| Compound | Symmetry | Method | Result | experimental value |
|---|---|---|---|---|
| monoclinic BaUO2(PO4)F | P21/c | DFT-r2SCAN | Vzz(P) -2.10 ×10²¹ V/m²; η of the EFG at P 0.12; Vzz(F) 5.57 ×10²¹ V/m²; η of the EFG at F 0.68 | - |
| tetragonal Zr2TiAgC | P4/mmm | DFT-r2SCAN | absolute value of eQV_zz/h at the titanium nucleus 83.8 MHz; highest ν_NQR(Ti) 18.0 MHz; Vzz(Ag) -1.25 ×10²¹ V/m²; η of the EFG at Ag 0.00; Vzz(C) -0.29 ×10²¹ V/m²; η of the EFG at C 0.00 | - |
| cubic CsVF3 | - | r2SCAN+U shifted to the HSE06 gap | E_onset (direct absorption, α = 10/μm) 6.20 eV; α_dir(589 nm) 0.00 per μm; ideal solar cell efficiency for a 0.5 μm thick absorber with direct absorption only 0.0 % | - |
| tetragonal Tl2ZnSiTe4 | I-42m | r2SCAN+rVV10 shifted to the HSE06 gap | calculated absorption threshold measured from the band-gap energy 0.62 eV; E_onset (direct absorption, α = 10/μm) 1.94 eV; α_dir(589 nm) 17 per μm; ideal solar cell efficiency for a 0.5 μm thick absorber with direct absorption only 17.0 % | - |
| orthorhombic PdCr2O6 | Pnnm | r2SCAN+U | splitting between the top valence band and the next same-spin band 0.31 eV | - |
| LaRh2Bi2 | P4/nmm | DFT-r2SCAN | volume dependence of the magnetic moment, ∂ln m/∂ln V 2.04; bulk modulus (K) 104 GPa | - |
| YbAuIn | P-62m | DFT-r2SCAN | ΔEf -0.80 eV per atom | - |
| monoclinic K2Sm2PaSe6 | C2/m | r2SCAN+rVV10 | depth of the opposite-spin VBM below the overall VBM 1.75 eV; opposite-spin conduction band edge above the CBM 0.09 eV | - |
| hexagonal U2RhSi3 | P6/mmm | DFT-r2SCAN | calculated SOC-corrected band gap 0.00 eV | - |
| orthorhombic Co2Ge | Pnma | DFT-HSE06 | calculated E_gap 0.00 eV | Co2Ge (hexagonal, P63/mmc): band gap 0 eV (metallic, no gap) |
| monoclinic C14H12CdO8S | P2/c | r2SCAN+rVV10 | calculated smallest valence-to-conduction band separation at the same k-point 3.63 eV | - |
| tetragonal La8Ge5P | I-4 | DFT-r2SCAN | plasma frequency ωp 1.36 eV; vF,rms 1.51 ×10⁵ m/s; ρλ 46.6 ×10⁻¹⁶ Ω m²; ħω_p,min 1.14 eV; largest principal plasma frequency 1.45 eV; resistivity scaling figure of merit ρλ for the best axis 40.9 ×10⁻¹⁶ Ω m² | - |
| monoclinic YBiO2S | P21/m | DFT-r2SCAN | C46 -19.1 GPa | - |
| orthorhombic CoNi2Zn | Cmmm | DFT-r2SCAN | Vzz(Co) -5.19 ×10²¹ V/m²; η of the EFG at Co 0.24; absolute value of eQV_zz/h at the cobalt nucleus 52.7 MHz; highest ν_NQR(Co) 11.2 MHz; Vzz(Ni) 1.60 ×10²¹ V/m²; η of the EFG at Ni 0.17 | - |
| Sc2PtGe | P21/m | DFT-r2SCAN | imaginary dielectric function ε2 (interband only) at 0.5 eV 34; imaginary dielectric function ε2 (interband only) at 0.75 eV 32; imaginary dielectric function ε2 (interband only) at 1 eV 40; imaginary dielectric function ε2 (interband only) at 1.25 eV 30; imaginary dielectric function ε2 (interband only) at 1.5 eV 26; imaginary dielectric function ε2 (interband only) at 2 eV 20 | - |
| monoclinic Ag4Zn | C2/m | DFT-r2SCAN | color coordinate L* 96; a* value -3; CIELAB b* 10; CIELAB chroma 10 | - |